r²SCAN predicts that the (101̄1) RuIr₂Co₂ surface (No. 166) (thickness t = 9.1 Å) has a ⟨d_NN⟩ of 2.515 Å, a film thickness (nucleus to nucleus) of 8.141 Å and a shortest interatomic distance d_min of 2.442 Å.

GGA-PBEsol gives the (110) NiAu₃ surface (No. 123) (thickness t = 4.1 Å) a ⟨d_NN⟩ of 2.608 Å, a film thickness (nucleus to nucleus) of 2.124 Å and a shortest interatomic distance d_min of 2.530 Å.

r²SCAN gives the (001) Nb₃WMo₂ surface (No. 74) (thickness t = 20.3 Å) a ⟨d_NN⟩ of 2.758 Å, a film thickness (nucleus to nucleus) of 18.11 Å and a shortest interatomic distance d_min of 2.721 Å.

GGA-PBEsol gives a (110) surface slab of TaMn (thickness ~13 Å, Fe replacing the outermost Mn atoms) a ⟨d_NN⟩ of 2.563 Å, an out-of-plane distance between the outermost atoms of 10.72 Å and a distance from a substituted site to the nearest host atom in the film of 2.461 Å.

GGA-PBEsol predicts that the (110) TaFe surface (No. 221) (thickness t = 10.7 Å) has a ⟨d_NN⟩ of 2.543 Å, a film thickness (nucleus to nucleus) of 8.601 Å and a shortest interatomic distance d_min of 2.449 Å.

r²SCAN predicts that the (001) Al₂Ge₂O₇ surface (No. 15) (thickness t = 4.6 Å) has a ⟨d_NN⟩ of 1.690 Å, a film thickness (nucleus to nucleus) of 3.501 Å and a shortest interatomic distance d_min of 1.665 Å.

GGA-PBEsol gives the (010) Cr₅MnRh₆ surface (No. 65) (thickness t = 5.6 Å) (remark: not the ground state; doubtful) a ⟨d_NN⟩ of 2.551 Å, a film thickness (nucleus to nucleus) of 4.126 Å and a shortest interatomic distance d_min of 2.498 Å.

GGA-PBEsol predicts that the (101) FeBi₂ surface (No. 140) (thickness t = 10.9 Å) has a ⟨d_NN⟩ of 2.650 Å, a film thickness (nucleus to nucleus) of 9.226 Å and a shortest interatomic distance d_min of 2.423 Å.